Calculated properties

r2SCAN+rVV10 gives a (001)-oriented TiZrAs surface in Pnma, no. 62 a work function of 3.9 eV. r2SCAN+rVV10 gives Sn2CaAs2 in R-3m, no. 166 a net spin moment of 0.0 μB per atom.